Computed values

formula & space group & functional & G [GPa] & Young modulus [GPa] \\
\hline
cubic Ti3Ga3Na4O12Cl & P-43n & DFT-r2SCAN & 18 & 48 \\